Calculated properties

VFe3N (space group P4/mmm) was studied in MACE-MPA-0 (machine-learned potential), where its V/N equals 10.9 Å3/atom.
Within DFT (PBE), SnSiC2 (space group P6_3mc) is found to have a unit cell dimension a of 3.342 Å, a unit-cell parameter c of 11.05 Å, a density ρ of 5.311 g/cc, a mean distance to the closest neighbouring atom of 1.966 Å and a min. internuclear distance of 1.868 Å.